Compound, System, Theory, Remark, Mean F-Si ICOHP (added F bonded to 1 Si) [eV], Mean F-Si bond order ICOBI (added F bonded to 1 Si)
"α-quartz SiO2(0001) carrying 9.7 F/nm², where 2.8 O/nm² were each replaced by 2 F", simulation cell with a 1.44 nm² cross-section parallel to the surface, r2SCAN+rVV10, from a provisional projection, -9.18, 0.68